DFT results

compound	space group	method	result	lab value
U2ReSi3	P6_3/mmc, hexagonal	DFT (r2SCAN)	plasma frequency 1.86 eV; rms Fermi velocity 1.45 ×10⁵ m/s; resistivity times mean free path 23.1 ×10⁻¹⁶ Ω m²; lowest plasma frequency 1.62 eV; highest plasma frequency 1.96 eV; resistivity times mean free path along best axis 20.9 ×10⁻¹⁶ Ω m²	-
C12H14CuN4O4	Fdd2	r2SCAN+rVV10	electrons per atom (filled shells, N 2p) 3.4; band centre from the valence band top (filled shells, N 2p) -5.71 eV; electrons per atom (filled shells, H 1s) 0.6; band centre from the valence band top (filled shells, H 1s) -5.50 eV	-
CaZrSi2O7	C2	DFT (r2SCAN)	elastic constant (C46) 23.2 GPa	-
AuInP2	C2/m	DFT (r2SCAN)	electrons per atom (filled shells, P 3p) 3.4; band centre from the Fermi level (filled shells, P 3p) -4.23 eV	-
orthorhombic sodium perchlorate	-	DFT (r2SCAN)	elastic constant (C44) 15.8 GPa; elastic constant (C55) 3.4 GPa; elastic constant (C66) 16.0 GPa	-
Fe6Ge2N	P4/mmm, tetragonal	DFT (r2SCAN)	log moment slope with log volume 0.80; hydrostatic bulk modulus 155 GPa	-
Ba2CoCl6	P2_1/c, monoclinic	r2SCAN+U+rVV10	mean Bader charge (Ba) 1.62 e; mean Bader charge (Co) 1.28 e; mean Bader charge (Cl) -0.75 e	-
caustic potash	Cmc2_1, orthorhombic	DFT (r2SCAN)	mean Bader basin volume (K) 19.7 Å³; mean Bader basin volume (O) 19.0 Å³; mean Bader basin volume (H) 2.1 Å³	-
HgCoCl4	P-42c	r2SCAN+U+rVV10	mean Bader charge (Hg) 0.90 e; mean Bader charge (Co) 1.23 e; mean Bader charge (Cl) -0.53 e	-
tunisite (NaCa2Al4(CO3)4(OH)8Cl)	-	r2SCAN+rVV10	electrons per atom (filled shells, O 2p) 5.0; band centre from the valence band top (filled shells, O 2p) -2.87 eV; electrons per atom (filled shells, Cl 3p) 5.6; band centre from the valence band top (filled shells, Cl 3p) -0.57 eV	-
EuGdSe2	R-3m	r2SCAN+rVV10	formation energy -2.2 eV/atom	-
Hf2MnCu	Fm-3m	DFT (r2SCAN)	nearest neighbours (Hf–Cu) 2.75 Å; nearest neighbours (Hf–Mn) 2.75 Å	-
BaAuIn4	Cmcm, orthorhombic	DFT (r2SCAN)	bulk modulus 48 GPa	-
Al2VO4(OH)3	C2/m, monoclinic	r2SCAN shifted to the HSE06 gap	refractive index at 589 nm (at 26° from c) 1.75; refractive index at 589 nm (along b) 1.77; refractive index at 589 nm (at 49° from a) 1.79	-
Sr2Pd3PtSn4	P-4m2	DFT (r2SCAN)	states at Fermi level with spin-orbit coupling 0.45 per eV per atom	-
CaVNiP2	I-4m2, tetragonal	DFT (r2SCAN)	volume 17 Å³/atom	-
K2CeI2Cl4	C2/m	r2SCAN+rVV10	band centre from the valence band top (filled shells, I 5p) -0.58 eV; electrons per atom (filled shells, Cl 3p) 5.4; band centre from the valence band top (filled shells, Cl 3p) -1.97 eV	-
Hf2Au2Zn15	R-3m	DFT (r2SCAN)	plasma frequency 4.07 eV; rms Fermi velocity 6.39 ×10⁵ m/s; resistivity times mean free path 20.0 ×10⁻¹⁶ Ω m²; lowest plasma frequency 4.06 eV; highest plasma frequency 4.07 eV; resistivity times mean free path along best axis 19.8 ×10⁻¹⁶ Ω m²	-
Na2LiBiBr6	R3, rhombohedral	r2SCAN+rVV10	field gradient Vzz (Li) 0.007 ×10²¹ V/m²; field gradient's asymmetry (Li) 0.00; quadrupole coupling size (Li) 0.0064 MHz; highest NQR line (Li) 0.0032 MHz; field gradient Vzz (Bi) 0.42 ×10²¹ V/m²; field gradient's asymmetry (Bi) 0.00	-
Sr3Pt4Ge4	Immm, orthorhombic	DFT (r2SCAN)	formation energy -0.9 eV/atom	-
IrSe2F	R3m, rhombohedral	r2SCAN+rVV10	volume 20 Å³/atom	-
brucite (MDH)	-	r2SCAN+rVV10	gap slope with pressure 116 meV/GPa; theoretical gap slope with log volume -6.30 eV; theoretical least direct gap slope with log volume -6.30 eV; hydrostatic bulk modulus 54.5 GPa	bulk modulus = 39.6 GPa (brucite)
Co5Ni	P-62m, hexagonal	DFT (r2SCAN)	mean interband ε2 from 800 to 2500 nm 32	-
NaCeTi2O6	R32, rhombohedral	r2SCAN+U	electron mass (in the ab plane) 1.0 m_e; electron mass (along c) 0.91 m_e	-
NaAgCuF6	P4_2nm, tetragonal	DFT (r2SCAN)	electron mass (in the ab plane) 1.2 m_e; electron mass (along c) 48 m_e	-
LiAgIn2Se4	I-4, tetragonal	r2SCAN+rVV10	volume 27 Å³/atom	-
Rb3Ce2HfSe6	C2/m	r2SCAN+rVV10	volume 31 Å³/atom	-
potassium hexacyanoplatinate	P-31m, trigonal	DFT (r2SCAN)	shear modulus 5.1 GPa; Young's modulus 13.8 GPa; Poisson ratio 0.36; density 2.23 g/cm³; hydrostatic bulk modulus 15.7 GPa; universal anisotropy index 3.3	-
KNa2CoO4	I-42m, tetragonal	r2SCAN+U	energy above hull 90 meV/atom; density 2.97 g/cm³	-
V4InGaC2	P-6m2, hexagonal	DFT (r2SCAN)	mean Bader charge (V) 1.21 e; mean Bader charge (In) -0.52 e; mean Bader charge (Ga) -0.66 e; mean Bader charge (C) -1.83 e	-
Rb3U2NpTe6	C2/m, monoclinic	hybrid DFT (HSE06)	theoretical band gap 1.3 eV	-
Sc3CuC2	P63/mmc	DFT (r2SCAN)	mean Bader basin volume (Sc) 10.4 Å³; mean Bader basin volume (Cu) 24.6 Å³; mean Bader basin volume (C) 17.8 Å³	-